PBEsol on HSE06 geometries predicts that the N–N complex (N_O–N_O) in wurtzite ZnO (charge -1, spin 1/2, about Cs symmetry, nucleus: Zn with 1 N at 1.96 Å and 3 O at 1.98 to 2.00 Å, 1.96 Å from the atom with the most spin) has a C_Q(⁶⁷Zn) of -8.70 MHz and a Voronoi atomic spin population ρ of 0.039 electrons.

r2SCAN on HSE06 geometries predicts that a Zn-on-In antisite defect in InGaZnO₄ (space group P2/m) (Ga and Zn ordered in rows, charge +1, spin 1, on the In site with 6 O at a mean 2.19 Å, about Cs symmetry, nucleus: Zn with 4 O at 1.95 to 2.06 Å, 2.06 Å from the atom with the most spin, mean of 2 alike) has a C_Q(⁶⁷Zn) of 17.9 MHz and a Voronoi atomic spin population ρ of 0.040 electrons.